Zn$_2$HgCd$_3$Te$_6$ (P3m1) was studied in HSE06 (remark: without LO-TO splitting), where its highest zone-center phonon equals 188 cm-1.
Fe5Ni (P4/mmm) was studied in HSE06 (remark: not the ground state; without LO-TO splitting), where its highest zone-center phonon equals 272 cm-1.
CdBaPH (P6$_3$mc) was studied in r²SCAN (remark: without LO-TO splitting), where its highest zone-center phonon equals 1223 cm-1.
Within r²SCAN, Ga$_2$Ag$_2$GeO$_6$ (C2/m) (at 9 GPa) (remark: without LO-TO splitting) is found to have a highest zone-center phonon of 664 cm-1.
Within PBEsol, PtCuSrGe$_2$ (I-4m2) (remark: without LO-TO splitting) is found to have a highest zone-center phonon of 213 cm-1.
Li$_4$Se$_3$S (P3m1) was studied in r²SCAN (remark: without LO-TO splitting), where its highest zone-center phonon equals 357 cm-1.
Within HSE06, PbPd$_7$ (I4/mmm) (remark: without LO-TO splitting) is found to have a highest zone-center phonon of 201 cm-1.
Within r²SCAN, TlPF$_6$ (R-3m) (biaxially strained by +0.8% in the (0001) plane) (remark: without LO-TO splitting) is found to have a highest zone-center phonon of 796 cm-1.